Calculated properties

1. Ti-Ir-Rh compound Ti4IrRh (P4/mmm): optB88-vdW electronic density of states near the Fermi level (within about 0.2 eV) 0.437 states/eV per atom
2. Ca-Ni-Sn compound CaNi4Sn6 (I-42m), (001) surface, 9.4 Å thick layer: HSE06 electronic density of states near the Fermi level (within about 0.2 eV) 0.344 states/eV per atom